Relaxed structures from a DFT study of the gas-phase protolysis Pt(CH2CHCH2)2 + HI → Pt(CH2CHCH2)I + CH3CHCH2

They can include metastable forms and fragments. Learned potentials proposed many of the starting structures.

A free molecule (3 C, 5 H, 1 I and 1 Pt atoms, singlet), relaxed in ωB97X-D3(BJ):
10
pbc="F F F"
Pt -1.136 0.47 -0.08
C 0.136 -0.715 1.063
H 0.076 -0.573 2.147
H -0.005 -1.747 0.72
C 0.907 0.2 0.288
H 1.42 1.054 0.74
C 0.639 0.131 -1.11
H 0.534 -0.841 -1.606
H 0.98 0.948 -1.756
I -3.551 1.073 -0.406

The products' complex (6 C, 11 H, 1 I and 1 Pt atoms, singlet), relaxed in ωB97X-D3(BJ):
19
pbc="F F F"
Pt -0.149 0.352 0.501
C -1.107 2.265 0.659
H -0.616 2.846 -0.131
H -1.15 2.746 1.638
C -2.08 1.293 0.32
H -2.815 0.964 1.062
C -1.839 0.512 -0.839
H -1.405 0.982 -1.73
H -2.475 -0.356 -1.033
C 2.371 -1.069 -0.616
H 3.042 -0.332 -0.152
H 2.947 -1.994 -0.792
C 1.2 -1.368 0.287
H 1.454 -1.672 1.307
C -0.062 -1.707 -0.202
H -0.765 -2.275 0.414
H -0.235 -1.743 -1.282
I 1.642 1.232 2.177
H 2.04 -0.679 -1.59
